{"compound": "Ca2SiTe4", "space_group": "Imma", "system": "ordered, space group Imma, 62% unlike pairs", "method": "MACE-MPA-0 (machine-learned potential)", "bulk modulus [GPa]": 33}
{"compound": "LaGdH2I4", "space_group": "C2/m", "method": "HSE06+D3(BJ)", "magnetic moment per atom [μB/atom]": 0.9}